Task: estimate the GAM result for an As$_{Te}$ center (site 2 of 4) in InGa$_{7}$Te$_{4}$S$_{4}$ in P3m1, no. 156 (on 1 of 12 sublattice sites) (remark: doubtful: it includes the strain energy of another functional's geometry).
Answer: substitution energy 0.96 eV

Q: What does hybrid DFT (HSE06) give for Cr substituting for Fe in LiFePO4 in Cmcm (1 in 4)?
A: The substitution energy is -0.43 eV.

Q: What does r²SCAN+D3(BJ)-ATM give for an As$_{S}$ center (site 6 of 7) in TiMo$_{3}$S$_{7}$Se in Pm, no. 6 (on 1 of 28 sublattice sites)?
A: The substitution energy is 2.28 eV.

Q: What does r²SCAN+rVV10 give for a Ti$_{Nb}$ center (site 1 of 2) in Nb$_{3}$Ni$_{5}$Sb$_{5}$ in P1, no. 1 (on 1 of 6 sublattice sites)?
A: The substitution energy is -0.39 eV.